Simulation summary

[MS2] InSb4Se7 in P-3m1: DOS within ~0.4 eV of EF = 0.246 states/eV per atom